First-principles data

Q: What does DFT (r2SCAN) give for an ordered alloy with In substituting for 1 of 16 Ge atoms in Ge (Fd3̄m, #227) (electrically neutral F4̄3m cell of Ge₁₅In, shear loading along [112̄] on (111), fully relaxed apart from the imposed shear)?
A: The Ge–Ge distance for the most elongated Ge–Ge neighbor pair under 17.5% shear strain is 2.501 Å, the Ge–Ge distance for the most elongated Ge–Ge neighbor pair under 21% shear strain is 2.514 Å, the Ge–Ge distance for the most elongated Ge–Ge neighbor pair under 24.5% shear strain is 2.526 Å, the Ge–Ge distance for the most elongated Ge–Ge neighbor pair under 25.9% shear strain is 2.531 Å, the Ge–Ge distance for the most elongated Ge–Ge neighbor pair under 28% shear strain is 2.536 Å and the Ge–Ge distance for the most elongated Ge–Ge neighbor pair under 31.5% shear strain is 2.546 Å.

Q: What does r²SCAN+rVV10 give for the non-polar Pbcn phase of Hf₀.₇₅Zr₀.₂₅O₂ with 3.12% of the cations replaced by Ba and 1.56% of the O sites vacant for charge compensation (cell and ions relaxed to zero stress, single Hf₂₃Zr₈BaO₆₃ SQS cell) (remark: not checked against measurements)?
A: The shortest axis of the pseudocubic unit cell is 4.967 Å, the intermediate-length cell edge in the pseudocubic setting is 5.203 Å and the longest cell edge in the pseudocubic setting is 5.653 Å.